Computed values

Formula; Symmetry; System; Method; Remark; Result
Sn4Se3Te5; -; sheet; r2SCAN+rVV10; doubtful; workfunction 5.6 eV
ordered PbS0.8Se0.2; I4/m, no. 87; -; DFT-HSE06; -; calculated VBM–CBM gap 0.7 eV
MnMgBaO4; I4mm, no. 107; -; DFT-r2SCAN; -; maximum atom-resolved spin moment 2.731 μ_B
SnCuAg2; P3m1, no. 156; -; DFT-r2SCAN; -; DOS within ~0.2 eV of E_F 0.340 states/eV per atom
ordered In0.4Ga0.6N; R3m, no. 160; -; DFT-r2SCAN; -; average volume per atom 13 Å^3/atom
Pb2ZnRh4Fe; P4/mmm, no. 123; -; MACE-MPA-0 (machine-learned potential); -; "Hill shear modulus 34.17 GPa; Young's modulus E in the Hill approximation 95.30 GPa; C11 196.3 GPa; C12 104.8 GPa; C13 146.7 GPa; C33 168.2 GPa"
Bi7Al3Tl2In2; R3m, no. 160; -; DFT-PBEsol; -; DOS within ~0.4 eV of E_F 0.154 states/eV per atom
PdIr3Sc4; Cmmm, no. 65; -; rSCAN; -; DOS within ~0.2 eV of E_F 0.334 states/eV per atom
VSnPtTe6; Cm; -; MACE-MPA-0 (machine-learned potential); -; average volume per atom 28 Å^3/atom
SnZn2As3; Cm, no. 8; -; MACE-MPA-0 (machine-learned potential); without LO-TO splitting; highest Γ-point phonon frequency 222 cm⁻¹
CsAlAsH; P3m1; -; DFT-HSE06; -; average electron effective mass 0.20 m0
TlHgCsCl6; P312, no. 149; -; BLYP; -; "C33 10.32 GPa; C44 3.86 GPa; ν_VRH 0.355; polycrystalline longitudinal sound velocity 2.115 km s⁻¹; aggregate shear-wave velocity V_S 1.004 km s⁻¹; Debye temperature from elastic wave velocities 98.87 K"